DFT results

Within DFT (r2SCAN), Ba2Rh4Ge5 in Cmcm, no. 63 is found to have a calculated energy gap of 0.0 eV.

ZrH2Cl3 in P63/mmc, no. 194 was studied in hybrid DFT (HSE06), where its calculated energy gap equals 0.0 eV.

Within DFT (r2SCAN), Eu2CrH6 in Fm-3m, no. 225 is found to have a calculated energy gap of 0.0 eV.

Within hybrid DFT (HSE06), 2H-germanium is found to have a calculated energy gap of 0.4 eV.

C16H26Cu2N4O12 in P-1 was studied in hybrid DFT (HSE06), where its calculated energy gap equals 3.6 eV.

MnCoPt3 in Cmcm, no. 63 was studied in DFT (r2SCAN), where its calculated energy gap equals 0.0 eV.

TlLuSiS4 in P212121, no. 19 was studied in DFT (r2SCAN), where its calculated energy gap equals 3.0 eV.

Within hybrid DFT (HSE06), Mg6MnFeO8 in P4/mmm is found to have a calculated energy gap of 2.9 eV.

Ba6As2SeS in P21/c, no. 14 was studied in r2SCAN+rVV10, where its calculated energy gap equals 0.2 eV.

boron subarsenide (B6As) was studied in GW (G₀W₀@r2SCAN), where its calculated energy gap equals 3.6 eV. In the lab, it shows a band gap of 3.2 eV.

Within DFT (r2SCAN), SrPd6Pt6 in Immm is found to have a calculated energy gap of 0.0 eV.

Within hybrid DFT (HSE06), RbBiSeS in R3m is found to have a calculated energy gap of 1.9 eV.

Ba3Fe2SnO9 in P-3m1, no. 164 was studied in hybrid DFT (HSE06), where its calculated energy gap equals 0.0 eV.

Within hybrid DFT (HSE06), NaTcMnAs2 in I-4m2, no. 119 is found to have a calculated energy gap of 0.0 eV.

Pt4Ge3Si in Pm, no. 6 was studied in hybrid DFT (HSE06), where its calculated energy gap equals 0.0 eV.

Within hybrid DFT (HSE06), cubic CsSnBr3 in Pm-3m is found to have a calculated energy gap of 0.7 eV.

Co2Si-type distrontium germanide was studied in hybrid DFT (HSE06), where its calculated energy gap equals 0.8 eV.

Within hybrid DFT (HSE06), LiTmSiO4 in Pnma (remark: 4f levels left out) is found to have a calculated energy gap of 6.7 eV.

Sr3In4 in Immm, no. 71 was studied in DFT (r2SCAN), where its calculated energy gap equals 0.0 eV.

Within DFT (r2SCAN), Rb2BaThO4 in P2/m is found to have a calculated energy gap of 3.2 eV.

Ba3Ge2P4 in C2/c, no. 15 was studied in r2SCAN+rVV10, where its calculated energy gap equals 0.8 eV.

BaSrSi in Pnma was studied in hybrid DFT (HSE06), where its calculated energy gap equals 0.3 eV.

Sc2Ag4Zn5 in Fmmm was studied in DFT (r2SCAN), where its calculated energy gap equals 0.0 eV.

BiZrTaO6 in P-31c was studied in hybrid DFT (HSE06), where its calculated energy gap equals 3.5 eV.